Cl substituting for Si at the coincidence interface of Si-terminated CoSi2(111) with bcc Ta(110), one solute atom per 1.22 nm², matched at 5:8 surface cells, rotated by 24.7°, Ta strained by 0.5% and -1.5% by RPBE (remark: not checked against measurements; an idealized interface, with no sites tried inside the Ta) -> energy of the solute at its most stable segregation site minus that on a substitutional site in bulk CoSi2 -0.64 eV